1. Ga₀.₇₅Sc₀.₂₅N (wurtzite), Gd content 12.5% of cation sites, zero stress, one Ga₃₀Sc₁₂Gd₆N₄₈ special quasirandom structure (SQS), single-domain: LDA (remark: not checked against measurements) piezoelectric constant e33 2.27 C/m², piezoelectric constant e31 -0.66 C/m², piezoelectric constant e15 -0.28 C/m², piezoelectric constant e31,f of a clamped film -2.07 C/m²
2. Si-N bond breaking by 2 HF (aqueous, Si3N4 cluster model Si(NH₂)₂(OH)-NHSiH₃), 3 more waters included explicitly, 1 mol dm⁻³ etchant with its components already associated, proceeds associatively, not by the lowest path found: ωB97M-V/SMD//B3LYP-D4 (remark: this method missed its lab check; ωB97M-V's Si-N barriers are far below those from measured etch rates) Gibbs energy barrier at 25 °C (largest rise from the reactants or any minimum reached first) 55.4 kJ/mol